At the DFT-r2SCAN level, Au3 Cu1 La4 (Pmm2) shows an intraband plasma frequency of 3.67 eV, a vF,rms of 4.76 ×10⁵ m/s, an electrical resistivity times electron MFP of 18.2 ×10⁻¹⁶ Ω m², a minimum plasma frequency of 3.35 eV, a max. plasma freq. of 3.94 eV and a product of resistivity and electron mean free path along the most favourable axis of 15.7 ×10⁻¹⁶ Ω m².
According to DFT-r2SCAN, Cu1 Rh5 (Cm) has an intraband plasma frequency of 4.32 eV, a vF,rms of 2.56 ×10⁵ m/s, an electrical resistivity times electron MFP of 7.85 ×10⁻¹⁶ Ω m², a minimum plasma frequency of 3.21 eV, a max. plasma freq. of 5.59 eV and a product of resistivity and electron mean free path along the most favourable axis of 5.29 ×10⁻¹⁶ Ω m².
According to DFT-r2SCAN, Nb2 Rh5 Zr1 (Pbam) has an intraband plasma frequency of 3.04 eV, a vF,rms of 2.79 ×10⁵ m/s, an electrical resistivity times electron MFP of 16.3 ×10⁻¹⁶ Ω m², a minimum plasma frequency of 2.65 eV, a max. plasma freq. of 3.30 eV and a product of resistivity and electron mean free path along the most favourable axis of 13.3 ×10⁻¹⁶ Ω m².
At the DFT-r2SCAN level, Ni5 Pt6 Sb1 (Immm) shows an intraband plasma frequency of 4.39 eV, a vF,rms of 3.59 ×10⁵ m/s, an electrical resistivity times electron MFP of 12.2 ×10⁻¹⁶ Ω m², a minimum plasma frequency of 3.99 eV, a max. plasma freq. of 5.03 eV and a product of resistivity and electron mean free path along the most favourable axis of 10.7 ×10⁻¹⁶ Ω m².
At the DFT-r2SCAN level, Ni3Ir7 (C2/m) shows an intraband plasma frequency of 5.03 eV, a vF,rms of 3.67 ×10⁵ m/s, an electrical resistivity times electron MFP of 7.96 ×10⁻¹⁶ Ω m², a minimum plasma frequency of 4.15 eV, a max. plasma freq. of 5.75 eV and a product of resistivity and electron mean free path along the most favourable axis of 6.31 ×10⁻¹⁶ Ω m².
At the DFT-r2SCAN level, CaPd7 (Fm-3m) shows an intraband plasma frequency of 4.66 eV, a vF,rms of 2.99 ×10⁵ m/s and an electrical resistivity times electron MFP of 8.47 ×10⁻¹⁶ Ω m².
According to DFT-r2SCAN, Rb2PtNpO6 (I4/mmm) has an intraband plasma frequency of 1.64 eV, a vF,rms of 2.87 ×10⁵ m/s, an electrical resistivity times electron MFP of 55.4 ×10⁻¹⁶ Ω m², a minimum plasma frequency of 0.10 eV, a max. plasma freq. of 2.00 eV and a product of resistivity and electron mean free path along the most favourable axis of 37.0 ×10⁻¹⁶ Ω m².
According to DFT-r2SCAN, Ag1 Si4 Ti4 (C2/m) has an intraband plasma frequency of 2.65 eV, a vF,rms of 2.95 ×10⁵ m/s, an electrical resistivity times electron MFP of 22.5 ×10⁻¹⁶ Ω m², a minimum plasma frequency of 2.44 eV, a max. plasma freq. of 2.91 eV and a product of resistivity and electron mean free path along the most favourable axis of 20.3 ×10⁻¹⁶ Ω m².
At the DFT-r2SCAN level, Ag3 Ba2 Pd1 (Fmmm) shows an intraband plasma frequency of 3.73 eV, a vF,rms of 6.34 ×10⁵ m/s, an electrical resistivity times electron MFP of 23.7 ×10⁻¹⁶ Ω m², a minimum plasma frequency of 2.99 eV, a max. plasma freq. of 4.13 eV and a product of resistivity and electron mean free path along the most favourable axis of 19.1 ×10⁻¹⁶ Ω m².
At the DFT-r2SCAN level, Al2 Sc13 (P-1) shows an intraband plasma frequency of 0.97 eV, a vF,rms of 0.96 ×10⁵ m/s, an electrical resistivity times electron MFP of 55.0 ×10⁻¹⁶ Ω m², a minimum plasma frequency of 0.85 eV, a max. plasma freq. of 1.13 eV and a product of resistivity and electron mean free path along the most favourable axis of 44.1 ×10⁻¹⁶ Ω m².
At the DFT-r2SCAN level, Au11 Ca1 Cu1 (C2/m) shows an intraband plasma frequency of 5.30 eV, a vF,rms of 9.07 ×10⁵ m/s, an electrical resistivity times electron MFP of 16.8 ×10⁻¹⁶ Ω m², a minimum plasma frequency of 4.78 eV, a max. plasma freq. of 5.74 eV and a product of resistivity and electron mean free path along the most favourable axis of 14.8 ×10⁻¹⁶ Ω m².
At the DFT-r2SCAN level, Ag3SnSb (P21/m) shows an intraband plasma frequency of 5.44 eV, a vF,rms of 8.36 ×10⁵ m/s, an electrical resistivity times electron MFP of 14.7 ×10⁻¹⁶ Ω m², a minimum plasma frequency of 4.89 eV, a max. plasma freq. of 5.98 eV and a product of resistivity and electron mean free path along the most favourable axis of 12.3 ×10⁻¹⁶ Ω m².